Calculated properties

Within r2SCAN+D3(BJ), CuZrBr6 [C2] is found to have a largest spin moment on one atom of 0.489 μB. Within vdW-DF-cx, a F_{O} center (next to 2 Sc) in La3ScO6 [#38] (1 in 18) is found to have a net spin moment of the cell of 1 μB and a largest spin moment on one atom of 0.210 μB. Within DFT (PBEsol), a Ta_{Pd} center in atokite (Pd3Sn) (1 in 24) (remark: doubtful) is found to have a substitution energy of 0.93 eV. Within DFT (PBEsol), Ir3RhCo4Al8 [#123] is found to have a formation energy of -0.80 eV per atom.